Calculated properties

Compound  Symmetry  Case  Method  Empty surface states below conduction bottom [eV]  Tensile surface stress averaged over directions [N/m]
(010) Ca2SiF8 surface  C2/m  2 F termination above Ca2SiF4  r²SCAN  0.41  0.5
CuB4O7  Cmcm  (010) surface, ending in O over 2 B (out of B2O4), Cu, 4 O (out of B2O4) and 2 O  r²SCAN  1.25  0.8
(0001) 1:2 ordered perovskite barium magnesium tantalum oxide surface  -  a half layer of Mg termination above Ba  r²SCAN  0.75  -1.4
(011) BaCu2Si2O7 surface  Pnma  O termination above O and Si  r²SCAN  0.66  0.8
Cs2Cr(SO4)2·6H2O  P21/c  (010) surface, ending in O over H  r2SCAN+U  0.14  0.4
(221) chromous oxide surface  Cccm  a half layer of Cr termination above O  r2SCAN+U  0.21  0.5
(010) Bi3O5 surface  P-1  Bi termination above Bi, O and 2 O  r²SCAN  0.49  2.5
(0001) baria surface  P63/mmc  BaO termination above BaO  r2SCAN+rVV10  0.16  1.2